Compound; Symmetry; Functional; Energy above hull [meV/atom]; Cohesive energy [eV/atom]; Density [g/cm³]; Formation energy with spin-orbit coupling [eV/atom]
Rb₂K₃TlBr₆; C2/m; r2SCAN+rVV10; 9; 3.11; 3.66; -1.785